DFT-r2SCAN run on Rh7CoW (Fmm2) finished: density = 13.01 g/cm³, mean distance to the nearest neighbour = 2.637 Å, lattice constant a = 3.801 Å, lattice constant b = 11.36 Å, lattice constant c = 11.39 Å, mean distance from Rh to its 12 nearest neighbours = 2.689 Å
DFT-HSE06 run on ReSrSi (P4/nmm) finished: density of states within about 0.4 eV of the Fermi level = 0.599 states/eV per atom
optPBE-vdW run on Sn2Cu3Ni6Sb(10-10) (P-3m1), 3.6-Å-thick slab (remark: doubtful: it includes the strain energy of another functional's geometry) finished: surface energy = 1.4 J/m²
MACE-MPA-0 (machine-learned potential) run on TlK2PO4(100) (Imm2), 11.3-Å-thick slab finished: surface energy = 0.3 J/m²
DFT-HSE06 run on GaZnAg3Mg(001) (P2_1/m), 8.9-Å-thick slab finished: density of states within about 0.2 eV of the Fermi level = 0.232 states/eV per atom
DFT-PBEsol run on Mo4W3 (C2/m) finished: volume = 16 Å³ per atom
DFT-HSE06 run on Cu2UP2 (P-3m1) finished: computed band gap = 0.0 eV
DFT-HSE06 run on BaPt2In (P63/mmc) (remark: doubtful) finished: density of states within about 0.4 eV of the Fermi level = 0.323 states/eV per atom
DFT-PBEsol run on FrSnTe3 (P-1) (remark: doubtful: it relaxed to a cell whose proportions differ from the given one's by over 8%) finished: transverse speed of sound in a polycrystal = 0.902 km/s, elastic Debye temperature = 86.50 K
DFT-HSE06 run on BaIr4Ge6 (I-42m), (001) surface, 13.4 Å film (remark: doubtful: it includes the strain energy of another functional's geometry) finished: surface energy = 1.1 J/m²
HSE12s run on Rh9La3B2Ge (P-3m1), neutral point defect V_Rh (10-fold site), supercell size: 30 atoms finished: density of states within about 0.4 eV of the Fermi level = 0.371 states/eV per atom
DFT-HSE06 run on TiZr2C2(010) (C2/m), 4.7-Å-thick slab finished: work function = 3.5 eV